DFT results

single Ru adatom on Mo(110) with Pd in a quarter of its top layer by r2SCAN+rVV10 (remark: the added element's arrangement is assumed) → nearest-neighbor Mo distance at the lowest-energy site 2.36 Å, adatom z coordinate at its ground-state site, with the clean surface's topmost atom at z = 0 1.63 Å, Bader charge at the preferred adsorption site -0.51 e, adatom local spin magnetic moment, magnitude, by Hirshfeld analysis at the energetically most favorable site 0.00 μB